{"formula": "Zr₂HfTiSi₄", "sg": "P2₁", "case": "superlattice period 2 + 2", "xc": "LAK", "remark": "doubtful: it includes the strain energy of another functional's geometry", "formation energy from the elements [eV atom⁻¹]": -0.81}
{"formula": "ordered ZrIn₀.₅Ga₀.₅", "sg": "Cmmm", "xc": "r2SCAN+rVV10", "remark": "doubtful: it includes the strain energy of another functional's geometry", "formation energy from the elements [eV atom⁻¹]": -0.48}
{"formula": "FeCo₄", "sg": "I4/m", "xc": "MACE-MPA-0 (machine-learned potential)", "formation energy from the elements [eV atom⁻¹]": 0.02}
{"formula": "Co2ZrSiGe", "sg": "Cmmm", "case": "1 + 1 superlattice", "xc": "MACE-MPA-0 (machine-learned potential)", "formation energy from the elements [eV atom⁻¹]": -0.65}
{"formula": "Zr4MnFeZn2", "sg": "P4/mmm", "case": "1 + 1 superlattice", "xc": "SevenNet-l3i5 (machine-learned potential)", "formation energy from the elements [eV atom⁻¹]": -0.27}
{"formula": "Cr₃Ge", "sg": "P6₃/mmc", "xc": "SCAN", "remark": "doubtful: it includes the strain energy of another functional's geometry", "formation energy from the elements [eV atom⁻¹]": 0.02}
{"formula": "A15 Nb3Pt", "sg": "Pm-3n", "xc": "HSE06", "remark": "doubtful: it includes the strain energy of another functional's geometry", "formation energy from the elements [eV atom⁻¹]": -0.51}
{"formula": "In₂Cu₅Ir₅", "sg": "P2/c", "case": "superlattice period 2 + 2", "xc": "r2SCAN", "formation energy from the elements [eV atom⁻¹]": 0.23}